Calculated properties

GGA-PBE predicts that yttrium indium oxide in #161 has an orientationally averaged effective hole mass (harmonic average) of 2.071 m0. GGA-PBE predicts that SrPbTi₂O₆ in #38 (remark: doubtful) has an orientationally averaged effective hole mass (harmonic average) of 1.506 m0. GLLB-SC predicts that Hf₃S₄Se₂ in #156 has an orientationally averaged effective hole mass (harmonic average) of 0.361 m0. GGA-PBE gives SnPN3 in Amm2 an orientationally averaged effective hole mass (harmonic average) of 0.902 m0. GGA-PBEsol predicts that cubic double perovskite Sr₂CdWO₆ (at a pressure of 2 GPa) has an orientationally averaged effective hole mass (harmonic average) of 0.619 m0. PBE+D3 gives CaGa₄O₇ in #15 ((001) in-plane biaxial strain of -2%) (remark: doubtful) an orientationally averaged effective hole mass (harmonic average) of 1.809 m0. GGA-PBE predicts that SnGeSb₄Se₈ in #8 (remark: doubtful: the gap is so narrow that the bands may be inverted) has an orientationally averaged effective hole mass (harmonic average) of 0.134 m0. MS2 gives Hf₂ZrTiO₈ in #35 (uniaxial strain ∥ [100]: -1%) an orientationally averaged effective hole mass (harmonic average) of 2.008 m0.